First-principles data

At the GGA-PBEsol level, Zr3Rh2AuAl3 (P-62m) shows a bulk modulus of 155 GPa.

At the PET-MAD-S 1.6 (machine-learned potential) level, W2Ru6AlGa3 (I4mm) shows a bulk modulus of 210 GPa.

According to PET-OMat-S (machine-learned potential), magnesium gallium selenide (P-42m) has a bulk modulus of 38 GPa.

At the AFQMC level, Li4HF3 (Pm-3m) shows a bulk modulus of 68 GPa.

At the GGA-PBEsol level, RbAlSbH (P3m1) shows a bulk modulus of 27 GPa.

At the GGA-PBEsol level, PbRu2O6 (P-31m) shows a bulk modulus of 96 GPa.

At the GGA-PBEsol level, MgCd2HgTe4 (Pm) shows a bulk modulus of 40 GPa.

At the GGA-PBEsol level, CaBeAsH (P3m1) shows a bulk modulus of 68 GPa.

At the PET-OMat-S (machine-learned potential) level, In2AlAs3 (C2221) shows a bulk modulus of 54 GPa.

According to SevenNet-l3i5 (machine-learned potential), Ag3LuBr6 (R3) has a bulk modulus of 34 GPa.

At the r²SCAN level, SiC3O8 (C2) shows a bulk modulus of 96 GPa.

At the HSE level, TiMoNiAl (F-43m) shows a bulk modulus of 172 GPa.

According to PET-MAD-S 1.6+D3(BJ) (machine-learned potential), Na8Se3S (Pm-3m) has a bulk modulus of 27 GPa.

According to GGA-PBEsol, MoNb2TaC4 (Pmm2) has a bulk modulus of 335 GPa.

According to SevenNet-l3i5 (machine-learned potential), TiNi4Pt (F-43m) has a bulk modulus of 228 GPa.

According to GGA-PBEsol, Zr2Ti2AsSb (I4mm) has a bulk modulus of 136 GPa.

According to GGA-PBEsol, NaLiGa2Se4 (I-4) has a bulk modulus of 34 GPa.

At the PET-OMAD-S (machine-learned potential) level, MgHgTe2 (I-42d) shows a bulk modulus of 37 GPa.

At the SevenNet-l3i5 (machine-learned potential) level, YTlGeBr6 (P312) shows a bulk modulus of 12 GPa.

According to GGA-PBEsol, AsSAt (P21/m) has a bulk modulus of 16 GPa.

At the GGA-PBEsol level, Li4AuNI2 (Immm) shows a bulk modulus of 32 GPa.

According to PET-OMAD-S (machine-learned potential), ZrGeTe (P4/nmm) has a bulk modulus of 94 GPa.

According to LDA, MgCdInBi (Pmmm) has a bulk modulus of 52 GPa.

At the PET-OMAD-S (machine-learned potential) level, PdCuSc2 (Fm-3m) shows a bulk modulus of 104 GPa.

At the PET-OMAD-S (machine-learned potential) level, CsRb4I5 (Immm) shows a bulk modulus of 10 GPa.

According to SevenNet-l3i5 (machine-learned potential), MgLa2InN (P4/mmm) has a bulk modulus of 71 GPa.

According to PET-OMAD-S (machine-learned potential), IrRhAgGa (F-43m) has a bulk modulus of 209 GPa.

According to PET-OMAD-S+D3(BJ) (machine-learned potential), Sr2SBr2 (R-3m) has a bulk modulus of 26 GPa.

According to MACE-MPA-0 (machine-learned potential), MnNi5 (P4/mmm) (remark: not the ground state) has a bulk modulus of 169 GPa.

According to GGA-PBEsol, Ti3HfCN3 (I4mm) has a bulk modulus of 282 GPa.

According to GGA-PBEsol, Heusler HfPd2Al (Fm-3m) has a bulk modulus of 174 GPa.

At the GGA-PBEsol level, Sr2ZnPbS4 (P2/m) shows a bulk modulus of 47 GPa.